DFT results

- HfTaN (P4/nmm), (100) surface, 8.2 Å film: r²SCAN E$_{vac}$ − E$_{F}$ 3.42 eV
- intermetallic MgPt$_{5}$Ag$_{2}$ (I4/mmm), (100)-oriented surface, 7.9 Å thick layer: r²SCAN+SOC E$_{vac}$ − E$_{F}$ 4.87 eV
- RuPtO4 (P21/c), (010) surface, 4.5 Å film: TM E$_{vac}$ − E$_{F}$ 6.12 eV
- BaPdGe3 (I4mm), (100) surface, 4.5 Å film: GGA-PBEsol E$_{vac}$ − E$_{F}$ 3.74 eV
- uranium dodecaboride (Fm$\bar{3}$m), (001)-oriented surface, 7.4 Å thick layer: rVV10 E$_{vac}$ − E$_{F}$ 5.32 eV [measured: UB12 (Fm-3m): work function = 2.89 eV (extrapolated to 0 K from linear high-temperature dependence)]
- RuCoGaGe (ruthenium cobalt gallium germanide) (F$\bar{4}$3m), (110)-oriented surface, 10.4 Å thick layer: DFT-LDA E$_{vac}$ − E$_{F}$ 5.06 eV
- rutile VO2 (P42/mnm), (110) surface, 12.8 Å film: GGA-PBEsol E$_{vac}$ − E$_{F}$ 5.40 eV [measured: VO2 (P21/c): work function = 4.81 eV]
- intermetallic TiNb (Pm$\bar{3}$m), (110)-oriented surface, 18.2 Å thick layer: HSE E$_{vac}$ − E$_{F}$ 4.63 eV
- intermetallic SrPtZn, (10-10) film, around 12 Å in thickness, indices relative to the ordered structure's axes, outermost Sr exchanged for La: HSE E$_{vac}$ − E$_{F}$ 2.50 eV
- intermetallic CaPtAl (Pbcm), (010)-oriented surface, 15.1 Å thick layer: HSE E$_{vac}$ − E$_{F}$ 3.27 eV
- Au2Al (Cmc21), (010) surface, 13.3 Å film: HISS E$_{vac}$ − E$_{F}$ 4.80 eV
- intermetallic BaMg$_{2}$Au (Cmcm), (001)-oriented surface, 8.4 Å thick layer: PBEsol+D3 E$_{vac}$ − E$_{F}$ 3.24 eV
- Ti5MnPt6 (Immm), (001) surface, 11.8 Å film: GGA-PBEsol E$_{vac}$ − E$_{F}$ 4.46 eV
- intermetallic TiNb$_{2}$Ru$_{6}$Al$_{3}$ (Immm), (001)-oriented surface, 19.4 Å thick layer: HSE12s E$_{vac}$ − E$_{F}$ 4.52 eV
- Sn2S3Te (Pmc21), sheet, 2 layers: DFT-LDA (remark: doubtful) E$_{vac}$ − E$_{F}$ 5.92 eV
- intermetallic W$_{2}$IrPt (P4/mmm), (110)-oriented surface, 9.6 Å thick layer: GGA-PBEsol E$_{vac}$ − E$_{F}$ 4.87 eV
- HfPtPd2 (Cmcm), (001) surface, 6.9 Å film: HSE E$_{vac}$ − E$_{F}$ 5.05 eV
- ScIrO$_{4}$ (scandium iridium oxide) (P2$_{1}$/c), (010)-oriented surface, 7.6 Å thick layer: GGA-PBEsol E$_{vac}$ − E$_{F}$ 5.98 eV
- Hf$_{2}$AlN MAX phase, (11$\bar{2}$0)-oriented surface, 7.9 Å thick layer: r²SCAN+SOC E$_{vac}$ − E$_{F}$ 3.29 eV
- intermetallic Sr$_{5}$Sn$_{2}$, (001) film, thickness of about 8 Å, with substitution of the outermost Sn by Al: DFT-LDA E$_{vac}$ − E$_{F}$ 2.06 eV
- intermetallic IrRh$_{2}$Pt (R$\bar{3}$m), (11$\bar{2}$0)-oriented surface, 5.4 Å thick layer: vdW-DF-cx E$_{vac}$ − E$_{F}$ 4.85 eV
- WMoC (tungsten molybdenum carbide) (Pca2$_{1}$), (100)-oriented surface, 6.0 Å thick layer: r²SCAN E$_{vac}$ − E$_{F}$ 4.24 eV
- Mg4YCu2 (R-3m), (10-11) surface, 12.2 Å film: r²SCAN+SOC E$_{vac}$ − E$_{F}$ 3.70 eV
- intermetallic Y$_{2}$IrNi (Amm2), (010)-oriented surface, 5.8 Å thick layer: GGA-PBEsol E$_{vac}$ − E$_{F}$ 3.73 eV